Simulation summary

Formula; Space group; Functional; Result
GdMo2SbO9; C2/c; r2SCAN; "shortest Mo–O distance 1.74 Å; shortest Sb–O distance 1.99 Å; shortest Gd–O distance 2.34 Å"
RbCmTe4; P4/nbm; r²SCAN+rVV10; "Te–Te nearest-neighbor distance 2.80 Å; shortest Cm–Te bond length 3.24 Å; shortest Rb–Te distance 3.74 Å"
Ca4NiZn3; No. 25; r2SCAN; "shortest Ni–Zn distance 2.41 Å; Zn–Zn nearest-neighbor distance 2.55 Å; shortest Ca–Ni distance 2.94 Å; shortest Ca–Zn distance 3.01 Å"
cesium tetrabromomanganate(II); No. 62; r²SCAN+U+rVV10; "shortest Mn–Br distance 2.49 Å; shortest Cs–Br distance 3.59 Å"
Rh2IrPt; Pmmm; r2SCAN; "Rh–Rh nearest-neighbor distance 2.64 Å; shortest Rh–Ir distance 2.70 Å; Pt–Pt nearest-neighbor distance 2.72 Å"
CaAu2SnGe; No. 129; r2SCAN; "shortest Au–Ge distance 2.46 Å; shortest Au–Sn distance 2.83 Å; shortest Ca–Ge distance 3.33 Å"
Ca2RhZn6; No. 164; r2SCAN; "shortest Rh–Zn distance 2.58 Å; shortest Ca–Zn distance 3.03 Å"
Ti3Ru4Zn; P4/mmm; r2SCAN; "shortest Ti–Ru distance 2.58 Å; shortest Ru–Zn distance 2.64 Å"
Ca2MgAg4Al3; P-4m2; r2SCAN; "shortest Ag–Al distance 2.54 Å; shortest Mg–Ag distance 2.70 Å; shortest Ca–Al distance 3.36 Å"
RbSnGeTe3; Cmcm; r²SCAN+rVV10; "shortest Ge–Te distance 2.65 Å; shortest Sn–Te distance 3.09 Å; shortest Rb–Te distance 3.70 Å"
Sr2Ir4Sn3Ge; No. 115; r2SCAN; "shortest Ir–Ge distance 2.59 Å; shortest Ir–Sn distance 2.59 Å; shortest Sr–Sn distance 3.41 Å"
MgTaOsAl; F-43m; r2SCAN; "shortest Mg–Al distance 2.72 Å; shortest Mg–Ta distance 2.72 Å; shortest Ta–Os distance 2.72 Å"
MgCdCr4Se8; F-43m; r2SCAN; "shortest Cr–Se distance 2.55 Å; shortest Mg–Se distance 2.56 Å; shortest Cd–Se distance 2.60 Å"
antiperovskite Nd3AlC; -; r2SCAN; "shortest Nd–C distance 2.55 Å; shortest Nd–Al distance 3.61 Å"
V6PdSi; No. 200; r2SCAN; "V–V nearest-neighbor distance 2.32 Å; shortest V–Si distance 2.64 Å; shortest V–Pd distance 2.66 Å"
AgFe2Cl8; No. 12; r²SCAN+U+rVV10; "shortest Fe–Cl distance 2.15 Å; shortest Ag–Cl distance 2.43 Å"
NaMg3Si4O11F; No. 5; r2SCAN; "shortest Si–O distance 1.57 Å; shortest Mg–O distance 1.98 Å; shortest Mg–F distance 2.03 Å; shortest Na–O distance 2.32 Å"
C11H15N5O3; No. 2; r²SCAN+rVV10; "shortest H–N distance 1.02 Å; shortest C–H distance 1.08 Å; shortest C–O distance 1.23 Å; shortest C–N distance 1.33 Å"
SrCaZn2In2; No. 164; r2SCAN; "shortest Zn–In distance 2.75 Å; shortest Ca–Zn distance 3.18 Å; shortest Sr–In distance 3.54 Å"
AgAuF5; C2/c; r²SCAN+rVV10; "shortest Au–F distance 1.93 Å; shortest Ag–F distance 2.05 Å"
Li2CaUCl8; No. 2; r²SCAN+U; "shortest Li–Cl distance 2.33 Å; shortest U–Cl distance 2.59 Å; shortest Ca–Cl distance 2.68 Å"
Cs3Pu2Cl8; No. 2; r²SCAN+rVV10; "shortest Pu–Cl distance 2.76 Å; shortest Cs–Cl distance 3.27 Å"
rhodium ditelluride; No. 12; r2SCAN; shortest Rh–Te distance 2.61 Å
YbMnSb2; P4/nmm; r2SCAN; "shortest Mn–Sb distance 2.75 Å; Sb–Sb nearest-neighbor distance 3.05 Å; shortest Yb–Sb distance 3.23 Å"